Simulation summary

compound  space group  case  theory  E_vac − EF [eV]
AgS2  Pa-3  (001) surface, 15.3 Å film  LDA  5.41